BaFe4Sb12 (space group Im-3), neutral Sb vacancy, 34-atom cell by hybrid DFT (HSE06) → DOS within ~0.4 eV of EF 0.228 states/eV per atom, spin polarization ratio near the Fermi energy 34.29 %, net spin magnetization integrated over the cell 11 μB, max. atomic spin moment ms 2.561 μB
cubic Nb6AlSn (space group Pm-3, no. 200) by OFR2 → DOS within ~0.4 eV of EF 1.166 states/eV per atom
Y5Rh2Pt (space group Fmmm), neutral Pt vacancy, 32-atom cell by DFT (r2SCAN) → DOS within ~0.4 eV of EF 0.831 states/eV per atom
tetragonal Sr2RuRhGe2 (space group P-4m2, no. 115) by hybrid DFT (HSE06) → DOS within ~0.4 eV of EF 0.433 states/eV per atom
α-VIr (space group Cmmm) by HISS → DOS within ~0.4 eV of EF 0.127 states/eV per atom
La8P4Se3 (space group C2/m) by BEEF-vdW → DOS within ~0.4 eV of EF 0.648 states/eV per atom
tetragonal AgCu4 (space group P4/nmm, no. 129) by DFT-PBEsol → DOS within ~0.4 eV of EF 0.302 states/eV per atom
orthorhombic Sr2AuAg3Al4 (space group C222, no. 21), Sn(Al) (site 2 of 3), site fraction 1/12 by hybrid DFT (HSE06) → DOS within ~0.4 eV of EF 0.374 states/eV per atom
orthorhombic La2IrIn8 (space group Cmmm, no. 65) by DFT-PBEsol → DOS within ~0.4 eV of EF 0.406 states/eV per atom
tetragonal CsCu4S3 (space group P4/mmm, no. 123), V(Cu)^{0}, 32-site supercell by DFT-PBEsol → DOS within ~0.4 eV of EF 0.544 states/eV per atom
Ti3Cu (space group Pm-3n), neutral Cu vacancy, 32-atom cell by DFT-PBEsol → DOS within ~0.4 eV of EF 1.269 states/eV per atom
monoclinic molybdenum diarsenide (space group C2/m, no. 12), Ca(Mo), x_Ca = 25% by MS0 → DOS within ~0.4 eV of EF 0.303 states/eV per atom
orthorhombic tungsten diphosphide (space group Cmc21, no. 36), Zn(W), site fraction 1/12 by DFT (r2SCAN) → DOS within ~0.4 eV of EF 0.206 states/eV per atom
rhombohedral MgFeCr3AlO8 (space group R3m, no. 160), F(O) (next to 3 Cr and 1 Fe), site fraction 1/16 by BLYP (remark: not the ground state) → DOS within ~0.4 eV of EF 0.261 states/eV per atom, spin polarization ratio near the Fermi energy -80.60 %, net spin magnetization integrated over the cell 25.04 μB, max. atomic spin moment ms 3.433 μB
tetragonal Ta4Ir5 (space group I4/mmm, no. 139), Pd(Ir) (next to 6 Ir and 6 Ta), site fraction 1/15 by r2SCAN+rVV10 → DOS within ~0.4 eV of EF 0.638 states/eV per atom
cubic NbMnFeAl (space group F-43m, no. 216) by DFT (r2SCAN) → DOS within ~0.4 eV of EF 0.549 states/eV per atom, spin polarization ratio near the Fermi energy -18.08 %, max. atomic spin moment ms 3.435 μB
CaInGe (space group P63/mmc) by hybrid DFT (HSE06) → DOS within ~0.4 eV of EF 0.151 states/eV per atom, Hill-averaged shear modulus GH 26.99 GPa, isotropic Young's modulus in the Voigt–Reuss–Hill (VRH) scheme 67.59 GPa, C11 93.82 GPa, C12 45.07 GPa, C13 27.59 GPa
tetragonal Au2Zn2In (space group I4/mmm, no. 139), Sn(In), site fraction 1/5 by r2SCAN+SOC → DOS within ~0.4 eV of EF 0.301 states/eV per atom
rhombohedral Ca4Ga2Al (space group R-3m, no. 166), V(Ca)^{0} (11-fold site), 28-site supercell by DFT-PBEsol → DOS within ~0.4 eV of EF 0.692 states/eV per atom
tetragonal PdPtNi2Ge2 (space group P4mm, no. 99), Au(Pd), site fraction 1/4 by DFT-PBEsol → DOS within ~0.4 eV of EF 0.296 states/eV per atom
trigonal Ti2W7 (space group P-3m1, no. 164), vanadium dopant on a W site (next to 4 Ti and 10 W), site fraction 1/28 by DFT (r2SCAN) → DOS within ~0.4 eV of EF 0.723 states/eV per atom
SbAs3 (space group Fdd2) by rev-vdW-DF2 → DOS within ~0.4 eV of EF 0.144 states/eV per atom
orthorhombic AgMnTiS4 (space group Imma, no. 74), Pt(Ag), site fraction 1/4 by DFT (r2SCAN) → DOS within ~0.4 eV of EF 0.380 states/eV per atom, net spin magnetization integrated over the cell 0.008 μB, max. atomic spin moment ms 3.517 μB
YSi2 (space group P6/mmm), Mg substituting for Si, 1 in 16 by hybrid DFT (HSE06) → DOS within ~0.4 eV of EF 0.409 states/eV per atom